Q: What does r2SCAN give for a substitutional arsenic impurity neighboring a carbon interstitial defect in diamond cubic silicon (Fd-3m) (q = +1) (remark: such values missed their lab check; one k-point can split like atoms by about 0.3 eV; the frozen core may make Si's shifts 10 to 20% too large)?
A: The initial-state Si 2p core-level shift ΔE_B with respect to the perfect crystal for the atom at 4.3 Å from the defect centre is 0.02 eV, the initial-state Si 2p core-level shift ΔE_B with respect to the perfect crystal for the atom at 4.8 Å from the defect centre is 0.18 eV and the initial-state Si 2p core-level shift ΔE_B with respect to the perfect crystal for the atom at 5.4 Å from the defect centre is 0.23 eV.

Task: estimate the r2SCAN result for carbon-site oxygen neighboring an oxygen interstitial defect in 4H-silicon carbide (P63mc) (4H phase, q = 0, C lattice site with 4 C–Si distances of 1.89 Å) (remark: such values missed their lab check; the frozen core may make Si's shifts 10 to 20% too large).
Answer: ΔE_B(Si 2p) relative to the perfect crystal (initial state, mean of 4 atoms 2.1 Å from the defect centre) 0.27 eV, initial-state Si 2p core-level shift ΔE_B with respect to the perfect crystal for the atom at 3.1 Å from the defect centre 0.21 eV and initial-state Si 2p core-level shift ΔE_B with respect to the perfect crystal for the atom at 3.6 Å from the defect centre 0.03 eV